Simulation summary

1. ZrW2O8 (zirconium tungstate) (space group C2/c), (11-1)-oriented surface: r²SCAN surface formation energy 0.74 J/m²
2. A15 AsV3 (210) (space group Pm-3n): r²SCAN surface formation energy 2.47 J/m²
3. TlPd3O4 (space group Fm-3m), (211) surface: r²SCAN (remark: may be polar) surface formation energy 1.44 J/m²
4. copper germanide (Cu4Ge) (space group I4/m), (231)-oriented surface: r²SCAN surface formation energy 1.22 J/m²
5. calcium lead aluminum oxide (CaPbAl4O8) (space group Imm2), (100)-oriented surface: r²SCAN surface formation energy 1.36 J/m²
6. zirconium nickel nitride (Zr6Ni2N) (space group C2/m), (10-1)-oriented surface, NM calculation: GGA-PBEsol surface formation energy 1.94 J/m²
7. barium lanthanum aluminum oxide (BaLaAlO4) (space group P212121), (111)-oriented surface: r²SCAN surface formation energy 1.10 J/m²
8. CuSSb (201) (space group Pnma): r²SCAN surface formation energy 0.34 J/m²
9. TlCdCl3 (space group Pnma), (102) surface: r²SCAN+rVV10 surface formation energy 0.27 J/m²
10. Pd3Pb2As (space group Cmc21), (100) surface: r²SCAN surface formation energy 0.67 J/m²
11. GeHg4Mg7S16Zn4 (114) (space group I-4): r²SCAN surface formation energy 0.44 J/m²
12. cobalt aluminum boride (Co3Al2B2) (space group Cmmm), (111)-oriented surface: r²SCAN+rVV10 surface formation energy 2.05 J/m²
13. ScNb2Si2 (space group P4/mbm), (310) surface: r²SCAN surface formation energy 2.37 J/m²
14. thallium gallium aluminum nitride (TlGa7Al24N32) (space group Cm), (100)-oriented surface: r²SCAN surface formation energy 2.09 J/m²
15. strontium palladium germanide (Sr2Pd6Ge) (space group C2/m), (110)-oriented surface: r²SCAN surface formation energy 1.11 J/m²
16. AlB2-type TaB2 (space group P6/mmm), (11-22) surface: r²SCAN surface formation energy 1.70 J/m²
17. CGa3N3Si (11-21) (space group P3m1): r²SCAN (remark: may be polar) surface formation energy 2.52 J/m²
18. Sc2RuZn3 (space group R-3m), (11-23) surface: r²SCAN surface formation energy 1.55 J/m²
19. Ag24NS32Sb7 (110) (space group Cm): r²SCAN surface formation energy 0.18 J/m²
20. ordered Mg0.5Zn0.5Ag (331) (space group Fm-3m): r²SCAN+rVV10 (remark: perhaps lowered by a distortion) surface formation energy 1.28 J/m²
21. Ca-Pt compound CaPt5 (space group P6/mmm), (21-30)-oriented surface: r²SCAN surface formation energy 1.69 J/m²
22. niobium tungsten oxide (NbWO5) (space group P-1), (1-10)-oriented surface: r²SCAN+U surface formation energy 0.83 J/m²
23. tantalum vanadium oxide (Ta9VO25) (space group I-4), (101)-oriented surface: r²SCAN surface formation energy 1.02 J/m²
24. yttrium cadmium sulfide (Y4CdS2) (space group Cmcm), (011)-oriented surface: GGA-PBEsol surface formation energy 1.11 J/m²